First-principles data

With r2SCAN+D3(BJ), we obtain for Cl4MgZn (P-4m2) (+1% strain applied along the [110] axis) a conduction-band effective mass of 0.45 m0.
Calculations on Mg5O6Zn (P31m) (ε_biax = +1% in the (10-10) plane) with DFT-r2SCAN yield a conduction-band effective mass of 0.35 m0.
When unstrained ZnS (phase not stated) is measured, the electron mass is 0.28 m_e (300 K). Calculations on ZnS (P63mc) (+1.6% biaxial strain in the (11-20) plane) with vdW-DF-C09 yield a conduction-band effective mass of 0.17 m0.
Calculations on AlH3 (R-3c) (-2% uniaxial strain along [0001]) with DFT-PBE yield a conduction-band effective mass of 0.31 m0.
Calculations on a two-dimensional (2D) nanosheet of Bi3S3SbTe3 (under an in-plane biaxial strain of +2%) with DFT-PBE yield a conduction-band effective mass of 0.11 m0.
With DFT-PBEsol, we obtain for AgK5S3 (P-62m) a conduction-band effective mass of 0.31 m0.
With rev-vdW-DF2, we obtain for O5Ta2 (Pmmn) (ε_biax = -2.25% in the (100) plane) a conduction-band effective mass of 0.41 m0.
Calculations on Al8S2Se3Te3 (P3m1) with r2SCAN+D4 yield a conduction-band effective mass of 0.54 m0.
With TPSS, we obtain for Cd2HgS4Zn (P3m1) (ε_biax = +1.6% in the (0001) plane) a conduction-band effective mass of 0.11 m0.
With DFT-PBE, we obtain for GeMg2O6Ti (R3) (ε_biax = -0.8% in the (0001) plane) a conduction-band effective mass of 1.39 m0.
With DFT-r2SCAN, we obtain for Hf2GeSiO8 (I-4m2) a conduction-band effective mass of 0.59 m0.
Calculations on weberite-type O7TaY3 (C2221) with revTPSS yield a conduction-band effective mass of 1.13 m0.
Calculations on TiSiC2 (P3m1) (at 12 GPa) with GLLB-SC yield a conduction-band effective mass of 1.00 m0.
With DFT-PBEsol, we obtain for cotunnite-type F2Pb (ε_biax = +1% in the (010) plane) (remark: doubtful) a conduction-band effective mass of 0.87 m0.
Calculations on a two-dimensional (2D) nanosheet of In4SSe3 (under an in-plane biaxial strain of +4%) with DFT (LDA) yield a conduction-band effective mass of 0.17 m0.
With DFT-PBEsol, we obtain for La2O7Si2 (P21/m) a conduction-band effective mass of 0.72 m0.